Computed values

compound & symmetry & system & theory & theoretical direct band gap [eV] \\
\hline
CdHgS2 & R3m & +1% uniaxial strain along [11-20], other dimensions held & WC & 0.303 \\